First-principles data

crystal, space group, method, theoretical Kane parameter Ep for the transition across the lowest direct bandgap [eV]
orthorhombic cesium copper oxide (CsCuO), Cmcm, r²SCAN, 0.70